Computed values

compound	case	theory	remark	core-level Hf 4f7/2 binding-energy shift (relative to the substrate's own line) [eV]	initial-state part of the Hf 4f7/2 shift (relative to the substrate's own line) [eV]	final-state (screening) part of the Hf 4f7/2 shift (relative to the substrate's own line) [eV]
hydroxylated monoclinic HfO2(-111) surface (2.3 terminal OH/nm², 2.3 bridging OH/nm²)	surface Hf atom (bonded to H and 6 O; 1.6 Å below the adsorbate-free surface's top heavy atom; one of 2 alike) beside the adsorbed product of the step O-H* + SiH3(NSi2H6) → O-SiH3* + disilazane, areal coverage of 0.76 per square nanometer	r2SCAN ΔSCF on r2SCAN+rVV10 geometries	its lab check passed, but had no case like this; the product may have lower forms; less sure for a transition metal in a compound	-0.06	-0.15	0.09